Within r²SCAN+U, β-NaFeO$_{2}$ (T = 300 K) is found to have a phononic part of the thermal conductivity for heat flow along the crystallographic a axis of 7.1 W m-1 K-1, a κ$_{ph}$ ∥ b of 8.6 W m-1 K-1 and a lattice thermal conductivity along the c axis of 8.7 W m-1 K-1.
Within r²SCAN+U, CaFe$_{2}$O$_{4}$ (space group Pnma) (T = 600 K) is found to have a phononic part of the thermal conductivity for heat flow along the crystallographic a axis of 3.2 W m-1 K-1, a κ$_{ph}$ ∥ b of 5.3 W m-1 K-1 and a lattice thermal conductivity along the c axis of 3.1 W m-1 K-1.
Within r²SCAN + SOC, NaCl-type TbAs (remark: The undoped crystal's own electrons and holes change the coefficient by 10 μV/K or more up to 10²⁰ per cm³ at 300 K, up to 10²¹ at 600 K and up to 10²¹ at 900 K, and the second set's often at heavier doping and lower temperature too. Those values, of which some even have their sign reversed, hang on the overlap, and on giving electrons and holes the same relaxation time. r2SCAN can close a real gap. In the DFT code and without spin-orbit coupling, HSE06 gives these bands no gap) is found to have a relaxation-time-normalized electrical conductivity of the undoped crystal at 300 K of 78 ×10¹⁸ per Ω m s, a relaxation-time-normalized electrical conductivity of the undoped crystal at 600 K of 79 ×10¹⁸ per Ω m s and a relaxation-time-normalized electrical conductivity of the undoped crystal at 900 K of 82 ×10¹⁸ per Ω m s.
Ir2Si (space group Pnma) was studied in r²SCAN, where its ρ$_{a}$(300 K) equals 39 μΩ cm, its resistivity ρ$_{b}$ at T = 300 K equals 47 μΩ cm and its ρ$_{c}$(300 K) equals 56 μΩ cm.
BeSnAsP (space group Cc) (T = 600 K) was studied in r²SCAN, where its κ$_{L}$ equals 12 W m-1 K-1, its κ$_{lat}$ without phonon-isotope scattering equals 12 W m-1 K-1, its κ$_{L}$ at 100 nm grain size equals 5.0 W m-1 K-1, its lattice thermal diffusivity α$_{L}$ equals 6.4 mm²/s, its volumetric heat capacity at constant volume equals 1.88 MJ/(m³ K) and its heat-capacity-weighted phonon–phonon linewidth in per cent of frequency equals 1.1.
Electrons in InP5 (space group Pmc21) was studied in HSE06 + SOC, where its thermopower S with 1e+18 carriers/cm³ at 600 K equals -571 μV K⁻¹, its thermopower S with 1e+19 carriers/cm³ at 600 K equals -376 μV K⁻¹, its thermopower S with 1e+20 carriers/cm³ at 600 K equals -198 μV K⁻¹ and its thermopower S with 1e+21 carriers/cm³ at 600 K equals -96 μV K⁻¹.
Valence-band holes in Ca$_{2}$NH (space group Fd$\bar{3}$m) was studied in r²SCAN + SOC (remark: The holes are so heavy that they may hop rather than move in bands, which the calculation assumes), where its thermopower S with 1e+18 carriers/cm³ at 600 K equals 850 μV K⁻¹, its thermopower S with 1e+19 carriers/cm³ at 600 K equals 652 μV K⁻¹, its thermopower S with 1e+20 carriers/cm³ at 600 K equals 454 μV K⁻¹ and its thermopower S with 1e+21 carriers/cm³ at 600 K equals 259 μV K⁻¹.
Sc$_{6}$Co$_{16}$Si$_{7}$ (space group Fm$\bar{3}$m) was studied in r²SCAN, where its vibrational free energy at 50 K equals 44 meV atom⁻¹, its vibrational free energy at 100 K equals 43 meV atom⁻¹, its vibrational free energy at 200 K equals 32 meV atom⁻¹, its vibrational free energy at 298 K equals 11 meV atom⁻¹, its vibrational free energy at 600 K equals -93 meV atom⁻¹ and its vibrational free energy at 1000 K equals -290 meV atom⁻¹.
Within r²SCAN, CaLaO$_{2}$(O$_{2}$) (space group Cm) is found to have an enthalpy of formation of -2.54 eV atom⁻¹.
RbFeSe$_{2}$ (space group C2/c) was studied in r²SCAN+rVV10, where its Rb-projected ⟨ω$_{ph}$⟩ equals 69 1/cm, its Fe-projected ⟨ω$_{ph}$⟩ equals 211 1/cm and its Se-projected ⟨ω$_{ph}$⟩ equals 130 1/cm.
Valence-band holes in MoO$_{3}$ (space group Cmcm) was studied in r²SCAN + SOC, where its peak relaxation-time-normalized power factor at 300 K equals 32 ×10¹⁰ W/(m K² s), its peak relaxation-time-normalized power factor at 600 K equals 62 ×10¹⁰ W/(m K² s) and its peak relaxation-time-normalized power factor at 900 K equals 84 ×10¹⁰ W/(m K² s).
Hf₂Pt₂AlBi (space group I4̄2d) was studied in r²SCAN, where its average longitudinal optical (LO) phonon energy equals 22 meV.